crystal & space group & system & theory & remark & result \\
\hline
NaSrBr$_3$ & R$\bar{3}$, No. 148 & - & r²SCAN & - & crystallographic density D$_x$ 3.41 g/cm^3; energy above the lowest-energy combination of other phases 27 meV per atom; E$_{coh}$ 3.52 eV atom⁻¹ \\
LaIn$_3$S$_6$ & P2$_1$/m, No. 11 & gap: HSE06, wavelength: 589, thickness: 500 & r2SCAN with independent particles and HSE06's gap, where absorption reaches 1 per μm & by direct transitions alone, 0.18 eV above the indirect gap & E(α = 1 μm⁻¹) 2.10 eV \\
rhombohedral bismuth ferrite & R3c, No. 161 & - & r2SCAN+U & - & modulus of rigidity (G) 45 GPa; Young's modulus E 118 GPa \\
Ba$_3$Mn$_2$O$_8$ (barium manganate(V)) & R$\bar{3}$m, No. 166 & - & HSE & - & calculated direct gap E$_g$^dir 3.68 eV \\
Mg$_3$VO$_6$ & R$\bar{3}$, No. 148 & - & r²SCAN & - & maximum magnetic moment on an individual atom 0.23 μ_B; saturation magnetization 0.11 T; abs(P(E$_F$)) 100 %; E(lowest non-FM order) − E(FM) 81 meV per magnetic atom \\
Ca$_3$LaAu$_4$ & Im$\bar{3}$m, No. 229 & - & r²SCAN & - & formation energy per atom -0.83 eV atom⁻¹ \\
Li$_7$Ti$_5$O$_{12}$ & C2/m, No. 12 & - & r²SCAN & - & mean atomic volume 8.9 Å^3/atom \\
Lu$_3$AlO$_6$ & R$\bar{3}$, No. 148 & - & GGA-PBEsol & - & modulus of rigidity (G) 77 GPa; Young's modulus E 200 GPa \\